Simulation summary

crystal  symmetry  method  density of states N(E) averaged over approximately E<sub>F</sub> ± 0.2 eV [states/eV per atom]  avg. Fermi velocity v<sub>F</sub> [10⁵ m/s]
cubic NiPtAgAl  No. 216  revPBE  0.546  5.612